First-principles data

1. LaF3 [P63/mmc]: r2SCAN E above hull 19 meV atom⁻¹, cohesive energy per atom 6.13 eV/atom, ρ_calc 5.92 g cm⁻³ [lab value: LaF3 (P-3c1): cohesive energy = 6.13 eV per atom (heats of formation); LaF3 (hexagonal, P-3c1): density = 5.94 g/cm³]
2. Zr3Ir2CuZnAl2 [Amm2]: r2SCAN elastic stiffness C44 78.7 GPa, elastic stiffness C55 98.8 GPa, elastic stiffness C66 100 GPa
3. CaUS3 [Pnma]: r2SCAN E above hull 30 meV atom⁻¹, cohesive energy per atom 5.33 eV/atom, ρ_calc 5.41 g cm⁻³, ΔHf (incl. SOC) -2.053 eV/atom
4. Cr2Mn2Fe2GeSi [P-4m2]: r2SCAN normalized volume derivative of the magnetic moment, (V/M)(dM/dV) 1.12, bulk modulus B 107 GPa
5. RbTlTcBr6 [C2/c]: HSE06 calculated band-gap energy 2.5 eV
6. Y2Ni4Ga3Sn [P-4m2]: r2SCAN Fermi-level density of states g(EF) in the presence of SOC 0.60 per eV per atom
7. Ca4ZnFe3Si8O24 [P2]: r²SCAN+U electron DOS effective mass 0.34 m₀, effective conduction band density of states (300 K) 4.9e+18 cm⁻³, splitting between the lowest CB and the next like-spin CB 0.10 eV, E_CBM(opposite spin) − E_CBM 0.05 eV, hole effective mass mp* 17 m₀, hole DOS effective mass 7.0 m₀
8. KBaMnCl5 [C2/c]: r²SCAN+U+rVV10 distance between the nearest manganese and chlorine atoms 2.37 Å, distance between the nearest barium and chlorine atoms 2.95 Å, distance between the nearest potassium and chlorine atoms 3.03 Å